r²SCAN+rVV10 predicts that C16H18ClN3O2 in P-1, triclinic has an average volume per atom of 9.3 A^3/atom.